Computed values

With vdW-DF2, we obtain for Fe replacing Al in alpha-aluminium oxide in R-3c, No. 167 (1 in 16) (remark: doubtful: it includes the strain energy of another functional's geometry) an energy of substitution of 4.81 eV. With DFT-PBEsol, we obtain for a neutral As-on-P antisite (site 2 of 3) in In8P3As5 in R3m (48-atom cell, from the pure elements) a formation energy of 0.00 eV. With LDA+SOC, we obtain for Pt2Si3 in P63/mmc, No. 194 a density of states within about 0.4 eV of the Fermi energy of 0.282 states/eV per atom. Calculations on a (100) slab of RuRh2Pt in I4/mmm, No. 139 (7.6 Å film) with DFT-HSE06 yield a computed E_g of 0.00 eV. Calculations on YAlSi2 in P-3m1, No. 164 with DFT (LDA) yield a density of states within about 0.4 eV of the Fermi energy of 0.310 states/eV per atom. Calculations on a (10-10) slab of silver aluminum diselenide in R-3m, No. 166 (4.3 Å film) with DFT-PBEsol (remark: doubtful) yield a work function of 5.21 eV. Calculations on a neutral Hg vacancy in Ba2HgPSb in P-1, No. 2 (30-atom cell) with DFT-HSE06 yield a computed maximum gap around the Fermi energy of 0.970 eV and a computed E_LUMO − E_HOMO of 0.970 eV. Calculations on La4Au2Ag3 in P-3m1, No. 164 with DFT-HSE06 yield a density of states within about 0.4 eV of the Fermi energy of 0.590 states/eV per atom. With rev-vdW-DF2, we obtain for a (100) slab of CdHg2STe2 in Imm2, No. 44 (11.2 Å film) (remark: doubtful: it includes the strain energy of another functional's geometry) a surface formation energy of 0.28 J m⁻². Calculations on a neutral N vacancy in OsCd2C6N6 in P-31m (30-atom cell, from the pure elements) with SCAN+rVV10 (remark: doubtful: it includes the strain energy of another functional's geometry) yield a formation energy of 4.71 eV. With DFT-PBEsol, we obtain for a (010) surface slab of TaW2Mo (about 11 Å thick (on the ordered crystal's own axes)) a work function of 4.79 eV. With r2SCAN+D3(BJ)+SOC, we obtain for the (110) surface of Y5Ag in P4/mmm (7.5 Å film) a work function of 2.87 eV. Calculations on MgMnZn6 in Amm2, No. 38 with DFT-HSE06 yield a magnetic moment of 0.45 μ_B/atom. Calculations on a (100) slab of RuRh3 in I4/mmm, No. 139 (7.5 Å film) with DFT-r2SCAN yield an average nearest-neighbor distance of 2.587 Å, a film thickness t from the outermost nuclear positions of 5.650 Å and a shortest interatomic contact of 2.562 Å. With DFT-HSE06, we obtain for the neutral Br self-interstitial in KNaTeBr6 in P312, No. 149 (27-atom cell) a computed E_LUMO − E_HOMO of 1.871 eV, a net spin magnetization integrated over the cell of 1 Bohr magnetons and a maximum site-projected spin moment of 0.437 Bohr magnetons. With DFT-PBEsol, we obtain for Hf replacing Ca in Ca2MgCu3Sn4 in C222, No. 21 (1 in 6) a density of states within about 0.4 eV of the Fermi energy of 0.338 states/eV per atom.